CsRbCd2SbAs (No. 44)
functional: r²SCAN
shear modulus (Hill average): 11.11 GPa
Young's modulus (Hill average): 28.09 GPa
energy of mixing from CsRbCd2Sb2 and CsRbCd2As2 in the P4mm structure: 10.24 meV/atom
Poisson's ratio (Hill average): 0.264
longitudinal speed of sound in a polycrystal: 2.567 km/s
transverse speed of sound in a polycrystal: 1.454 km/s

Ca2IrGaO6 (C2/m)
functional: MACE-MPA-0 (machine-learned potential)
shear modulus (Hill average): 44.91 GPa
Young's modulus (Hill average): 122.4 GPa
highest zone-centre vibration of the computed cell: 673.2 cm⁻¹
Poisson's ratio (Hill average): 0.362
longitudinal speed of sound in a polycrystal: 5.790 km/s
transverse speed of sound in a polycrystal: 2.689 km/s

VGeO4 (No. 109)
functional: CHGNet 0.3.0 (machine-learned potential)
shear modulus (Hill average): 75.04 GPa
Young's modulus (Hill average): 197.9 GPa
elastic constant C11: 331.3 GPa
elastic constant C12: 37.39 GPa
elastic constant C13: 149.4 GPa
elastic constant C33: 331.8 GPa

LaU3As4 (No. 221)
functional: SevenNet-0 (machine-learned potential)
shear modulus (Hill average): 30.49 GPa
Young's modulus (Hill average): 81.01 GPa
highest zone-centre vibration of the computed cell: 183.1 cm⁻¹
energy of mixing from UAs and LaAs in the Fm-3m structure: 43.21 meV/atom
Poisson's ratio (Hill average): 0.329

PtAu5Cu6 (No. 71)
functional: EAM (force field)
shear modulus (Hill average): 38.19 GPa
Young's modulus (Hill average): 104.2 GPa
Poisson's ratio (Hill average): 0.364
longitudinal speed of sound in a polycrystal: 3.414 km/s
transverse speed of sound in a polycrystal: 1.579 km/s
elastic Debye temperature: 219.2 K

Ca5Ag (P4/mmm)
functional: PET-OMAD-S (machine-learned potential)
shear modulus (Hill average): 11.14 GPa
Young's modulus (Hill average): 28.50 GPa
elastic constant C11: 43.40 GPa
elastic constant C12: 7.49 GPa
elastic constant C13: 15.48 GPa
elastic constant C33: 30.06 GPa

Ta3AlC (Cmcm)
functional: PET-MAD-S 1.6 (machine-learned potential)
shear modulus (Hill average): 97.79 GPa
Young's modulus (Hill average): 250.4 GPa
Poisson's ratio (Hill average): 0.281

Sr2LaRh (R3m)
functional: PET-OMAD-S (machine-learned potential)
shear modulus (Hill average): 8.02 GPa
Young's modulus (Hill average): 20.44 GPa
elastic constant C11: 34.29 GPa
elastic constant C12: 7.95 GPa
elastic constant C13: 4.12 GPa
elastic constant C33: 34.43 GPa

W3SeO12 (No. 148)
functional: SevenNet-l3i5 (machine-learned potential)
shear modulus (Hill average): 95.64 GPa
Young's modulus (Hill average): 202.6 GPa
highest zone-centre vibration of the computed cell: 1055 cm⁻¹
energy of mixing from WO3 and SeO3 in the R-3c structure: 11.94 meV/atom
Poisson's ratio (Hill average): 0.059
longitudinal speed of sound in a polycrystal: 5.489 km/s

CuAuAg7 (No. 149)
functional: EAM (force field)
shear modulus (Hill average): 34.65 GPa
Young's modulus (Hill average): 94.25 GPa
highest zone-centre vibration of the computed cell: 167.0 cm⁻¹
energy of mixing from Au2Ag7 and Cu2Ag7 in the P-31m structure: -8.759 meV/atom
Poisson's ratio (Hill average): 0.360
longitudinal speed of sound in a polycrystal: 3.736 km/s

Ti2V3Ir (No. 166)
functional: PET-MAD-S 1.6 (machine-learned potential)
shear modulus (Hill average): 60.79 GPa
Young's modulus (Hill average): 162.4 GPa
elastic constant C11: 223.8 GPa
elastic constant C12: 115.6 GPa
elastic constant C13: 135.0 GPa
elastic constant C33: 276.9 GPa

RbNa2Bi (No. 59)
functional: PET-OMat-S (machine-learned potential)
shear modulus (Hill average): 5.77 GPa
Young's modulus (Hill average): 14.54 GPa
Poisson's ratio (Hill average): 0.261
longitudinal speed of sound in a polycrystal: 2.245 km/s
transverse speed of sound in a polycrystal: 1.277 km/s
elastic Debye temperature: 123.6 K

Y3Ru2Ge4 (C2/m)
functional: PET-MAD-S 1.6 (machine-learned potential)
shear modulus (Hill average): 47.33 GPa
Young's modulus (Hill average): 121.9 GPa
Poisson's ratio (Hill average): 0.287
longitudinal speed of sound in a polycrystal: 4.736 km/s
transverse speed of sound in a polycrystal: 2.586 km/s
elastic Debye temperature: 317.4 K

WRh5 (No. 38)
functional: PET-MAD-S 1.6 (machine-learned potential)
shear modulus (Hill average): 113.1 GPa
Young's modulus (Hill average): 295.8 GPa
Poisson's ratio (Hill average): 0.308
longitudinal speed of sound in a polycrystal: 5.441 km/s
transverse speed of sound in a polycrystal: 2.867 km/s
elastic Debye temperature: 395.5 K

Ba3SrMg4Ag4 (Amm2)
functional: PET-OMat-S (machine-learned potential)
shear modulus (Hill average): 7.58 GPa
Young's modulus (Hill average): 20.47 GPa
highest zone-centre vibration of the computed cell: 235.8 cm⁻¹
energy of mixing from BaMgAg and SrMgAg in the I4/mmm structure: 0.825 meV/atom
Poisson's ratio (Hill average): 0.351
longitudinal speed of sound in a polycrystal: 2.676 km/s

CaMgAgAu4 (No. 119)
functional: PET-OMAD-S (machine-learned potential)
shear modulus (Hill average): 29.05 GPa
Young's modulus (Hill average): 79.10 GPa
elastic constant C11: 138.9 GPa
elastic constant C12: 82.34 GPa
elastic constant C13: 62.77 GPa
elastic constant C33: 163.1 GPa

Ag2Sn3SiAs6 (No. 1)
functional: PBEsol
shear modulus (Hill average): 21.59 GPa
Young's modulus (Hill average): 57.73 GPa
highest zone-centre vibration of the computed cell: 364.3 cm⁻¹
energy of mixing from AgSn2As3 and AgSi2As3 in the Cc structure: 5.997 meV/atom
Poisson's ratio (Hill average): 0.337
longitudinal speed of sound in a polycrystal: 3.953 km/s

Nb2CuAl3 (P63/mmc)
functional: PET-OMat-S (machine-learned potential)
shear modulus (Hill average): 99.04 GPa
Young's modulus (Hill average): 241.0 GPa
elastic constant C11: 277.2 GPa
elastic constant C12: 65.05 GPa
elastic constant C13: 76.30 GPa
elastic constant C33: 287.4 GPa

Y4CoIrPd (No. 10)
functional: PET-OMat-S (machine-learned potential)
shear modulus (Hill average): 28.79 GPa
Young's modulus (Hill average): 77.25 GPa
highest zone-centre vibration of the computed cell: 200.6 cm⁻¹
energy of mixing from Y4Ir2Pd and Y4Co2Pd in the R-3m structure: 1.154 meV/atom
Poisson's ratio (Hill average): 0.342
longitudinal speed of sound in a polycrystal: 3.997 km/s

Y4AuAl3 (P4/mmm)
functional: PET-MAD-S 1.6 (machine-learned potential)
shear modulus (Hill average): 34.50 GPa
Young's modulus (Hill average): 88.04 GPa
elastic constant C11: 95.72 GPa
elastic constant C12: 49.58 GPa
elastic constant C13: 54.30 GPa
elastic constant C33: 82.69 GPa

Cs4PdPtNi2H12 (No. 12)
functional: PET-OMat-S (machine-learned potential)
shear modulus (Hill average): 11.27 GPa
Young's modulus (Hill average): 29.11 GPa
highest zone-centre vibration of the computed cell: 1533 cm⁻¹
energy of mixing from Cs2PdNiH6 and Cs2PtNiH6 in the P-3m1 structure: 3.518 meV/atom
Poisson's ratio (Hill average): 0.292
longitudinal speed of sound in a polycrystal: 2.882 km/s

Co5Pt3Pd2 (No. 123)
functional: PET-OMat-S (machine-learned potential)
shear modulus (Hill average): 90.91 GPa
Young's modulus (Hill average): 227.3 GPa
elastic constant C11: 326.7 GPa
elastic constant C12: 46.00 GPa
elastic constant C13: 102.5 GPa
elastic constant C33: 217.6 GPa

LaPdNiSb2 (No. 129)
functional: PET-OMat-S (machine-learned potential)
shear modulus (Hill average): 28.41 GPa
Young's modulus (Hill average): 77.46 GPa
elastic constant C11: 131.4 GPa
elastic constant C12: 67.88 GPa
elastic constant C13: 79.80 GPa
elastic constant C33: 132.2 GPa

Rb2NaMnH6 (No. 164)
functional: PBEsol
shear modulus (Hill average): 8.36 GPa
Young's modulus (Hill average): 20.57 GPa
elastic constant C11: 27.74 GPa
elastic constant C12: 9.10 GPa
elastic constant C13: -0.60 GPa
elastic constant C33: 43.79 GPa